Simulation summary

Crystal  Space group  Method  Result
SrAcAl3O7  Cmm2  r²SCAN  one-dimensional r.m.s. amplitude of vibration of strontium atoms at 298 K 0.083 angstrom; one-dimensional r.m.s. amplitude of vibration of aluminum atoms at 298 K 0.067 angstrom; one-dimensional r.m.s. amplitude of vibration of actinium atoms at 298 K 0.072 angstrom; one-dimensional r.m.s. amplitude of vibration of oxygen atoms at 298 K 0.087 angstrom
BaMgBiF  P4/nmm  r2SCAN+rVV10  one-dimensional r.m.s. amplitude of vibration of barium atoms at 298 K 0.107 angstrom; one-dimensional r.m.s. amplitude of vibration of magnesium atoms at 298 K 0.113 angstrom; one-dimensional r.m.s. amplitude of vibration of bismuth atoms at 298 K 0.102 angstrom; one-dimensional r.m.s. amplitude of vibration of fluorine atoms at 298 K 0.120 angstrom
SrIn2N2  P63/mmc  r²SCAN  one-dimensional r.m.s. amplitude of vibration of strontium atoms at 298 K 0.074 angstrom; one-dimensional r.m.s. amplitude of vibration of indium atoms at 298 K 0.073 angstrom; one-dimensional r.m.s. amplitude of vibration of nitrogen atoms at 298 K 0.076 angstrom
Y2NiRhO6  P21/c  r2SCAN+U  one-dimensional r.m.s. amplitude of vibration of yttrium atoms at 298 K 0.070 angstrom; one-dimensional r.m.s. amplitude of vibration of nickel atoms at 298 K 0.064 angstrom; one-dimensional r.m.s. amplitude of vibration of rhodium atoms at 298 K 0.055 angstrom; one-dimensional r.m.s. amplitude of vibration of oxygen atoms at 298 K 0.077 angstrom
Ba7Ir(BO3)6  R-3  r²SCAN  one-dimensional r.m.s. amplitude of vibration of barium atoms at 298 K 0.099 angstrom; one-dimensional r.m.s. amplitude of vibration of iridium atoms at 298 K 0.069 angstrom; one-dimensional r.m.s. amplitude of vibration of boron atoms at 298 K 0.088 angstrom; one-dimensional r.m.s. amplitude of vibration of oxygen atoms at 298 K 0.105 angstrom
Ba2Sb2O5  P21/c  r²SCAN  one-dimensional r.m.s. amplitude of vibration of barium atoms at 298 K 0.101 angstrom; one-dimensional r.m.s. amplitude of vibration of antimony atoms at 298 K 0.091 angstrom; one-dimensional r.m.s. amplitude of vibration of oxygen atoms at 298 K 0.126 angstrom
Ba3SeO6  R-3  r²SCAN  one-dimensional r.m.s. amplitude of vibration of barium atoms at 298 K 0.106 angstrom; one-dimensional r.m.s. amplitude of vibration of selenium atoms at 298 K 0.074 angstrom; one-dimensional r.m.s. amplitude of vibration of oxygen atoms at 298 K 0.140 angstrom
PdBi2  I4/mmm  r2SCAN+rVV10  one-dimensional r.m.s. amplitude of vibration of palladium atoms at 298 K 0.149 angstrom; one-dimensional r.m.s. amplitude of vibration of bismuth atoms at 298 K 0.125 angstrom
Bi13O20  I23  r²SCAN  one-dimensional r.m.s. amplitude of vibration of bismuth atoms at 298 K 0.099 angstrom; one-dimensional r.m.s. amplitude of vibration of oxygen atoms at 298 K 0.120 angstrom
SrGaPO  P63mc  r²SCAN  one-dimensional r.m.s. amplitude of vibration of strontium atoms at 298 K 0.093 angstrom; one-dimensional r.m.s. amplitude of vibration of gallium atoms at 298 K 0.085 angstrom; one-dimensional r.m.s. amplitude of vibration of phosphorus atoms at 298 K 0.083 angstrom; one-dimensional r.m.s. amplitude of vibration of oxygen atoms at 298 K 0.093 angstrom
AlB2-type zirconium diboride  -  r²SCAN  one-dimensional r.m.s. amplitude of vibration of zirconium atoms at 298 K 0.044 angstrom; one-dimensional r.m.s. amplitude of vibration of boron atoms at 298 K 0.058 angstrom
Ta5W3  P4/mmm  r²SCAN  one-dimensional r.m.s. amplitude of vibration of tantalum atoms at 298 K 0.059 angstrom; one-dimensional r.m.s. amplitude of vibration of tungsten atoms at 298 K 0.057 angstrom
ordered In0.125Al0.875N  Cm  r²SCAN  one-dimensional r.m.s. amplitude of vibration of indium atoms at 298 K 0.059 angstrom; one-dimensional r.m.s. amplitude of vibration of aluminum atoms at 298 K 0.057 angstrom; one-dimensional r.m.s. amplitude of vibration of nitrogen atoms at 298 K 0.060 angstrom
C4H6Mn2O6  P21/c  r2SCAN+U+rVV10  one-dimensional r.m.s. amplitude of vibration of manganese atoms at 298 K 0.107 angstrom; one-dimensional r.m.s. amplitude of vibration of hydrogen atoms at 298 K 0.234 angstrom; one-dimensional r.m.s. amplitude of vibration of carbon atoms at 298 K 0.127 angstrom; one-dimensional r.m.s. amplitude of vibration of oxygen atoms at 298 K 0.120 angstrom
SrMg3TiN4  Cm  r²SCAN  one-dimensional r.m.s. amplitude of vibration of strontium atoms at 298 K 0.088 angstrom; one-dimensional r.m.s. amplitude of vibration of magnesium atoms at 298 K 0.072 angstrom; one-dimensional r.m.s. amplitude of vibration of titanium atoms at 298 K 0.060 angstrom; one-dimensional r.m.s. amplitude of vibration of nitrogen atoms at 298 K 0.076 angstrom
BaIn2Si3O10  P21/m  r²SCAN  one-dimensional r.m.s. amplitude of vibration of barium atoms at 298 K 0.085 angstrom; one-dimensional r.m.s. amplitude of vibration of indium atoms at 298 K 0.069 angstrom; one-dimensional r.m.s. amplitude of vibration of silicon atoms at 298 K 0.066 angstrom; one-dimensional r.m.s. amplitude of vibration of oxygen atoms at 298 K 0.089 angstrom
Ba3ZnSb2O9  P-3m1  r²SCAN  one-dimensional r.m.s. amplitude of vibration of barium atoms at 298 K 0.073 angstrom; one-dimensional r.m.s. amplitude of vibration of zinc atoms at 298 K 0.079 angstrom; one-dimensional r.m.s. amplitude of vibration of antimony atoms at 298 K 0.053 angstrom; one-dimensional r.m.s. amplitude of vibration of oxygen atoms at 298 K 0.088 angstrom
Sr3Al2P4  C2/c  r²SCAN  one-dimensional r.m.s. amplitude of vibration of strontium atoms at 298 K 0.105 angstrom; one-dimensional r.m.s. amplitude of vibration of aluminum atoms at 298 K 0.086 angstrom; one-dimensional r.m.s. amplitude of vibration of phosphorus atoms at 298 K 0.090 angstrom
Sm3Cu3Sb4  I-43d  r²SCAN  one-dimensional r.m.s. amplitude of vibration of samarium atoms at 298 K 0.085 angstrom; one-dimensional r.m.s. amplitude of vibration of copper atoms at 298 K 0.089 angstrom; one-dimensional r.m.s. amplitude of vibration of antimony atoms at 298 K 0.076 angstrom
Li2PdP2O7  Imma  r²SCAN  one-dimensional r.m.s. amplitude of vibration of lithium atoms at 298 K 0.138 angstrom; one-dimensional r.m.s. amplitude of vibration of palladium atoms at 298 K 0.101 angstrom; one-dimensional r.m.s. amplitude of vibration of phosphorus atoms at 298 K 0.097 angstrom; one-dimensional r.m.s. amplitude of vibration of oxygen atoms at 298 K 0.113 angstrom
hexagonal terbium indate  P63cm  r²SCAN  one-dimensional r.m.s. amplitude of vibration of terbium atoms at 298 K 0.064 angstrom; one-dimensional r.m.s. amplitude of vibration of indium atoms at 298 K 0.065 angstrom; one-dimensional r.m.s. amplitude of vibration of oxygen atoms at 298 K 0.076 angstrom
Mg7NiSi4O16  P-1  r2SCAN+U  one-dimensional r.m.s. amplitude of vibration of magnesium atoms at 298 K 0.071 angstrom; one-dimensional r.m.s. amplitude of vibration of nickel atoms at 298 K 0.065 angstrom; one-dimensional r.m.s. amplitude of vibration of silicon atoms at 298 K 0.059 angstrom; one-dimensional r.m.s. amplitude of vibration of oxygen atoms at 298 K 0.071 angstrom
Rb2Cd(CO3)2  R-3m  r²SCAN  one-dimensional r.m.s. amplitude of vibration of rubidium atoms at 298 K 0.136 angstrom; one-dimensional r.m.s. amplitude of vibration of cadmium atoms at 298 K 0.113 angstrom; one-dimensional r.m.s. amplitude of vibration of carbon atoms at 298 K 0.113 angstrom; one-dimensional r.m.s. amplitude of vibration of oxygen atoms at 298 K 0.142 angstrom
K2EuF6  Immm  r²SCAN  one-dimensional r.m.s. amplitude of vibration of potassium atoms at 298 K 0.120 angstrom; one-dimensional r.m.s. amplitude of vibration of europium atoms at 298 K 0.088 angstrom; one-dimensional r.m.s. amplitude of vibration of fluorine atoms at 298 K 0.124 angstrom